Computed values

Ba2Au3Sn in Pmm2
functional: r2SCAN+rVV10
bulk modulus B: 50 GPa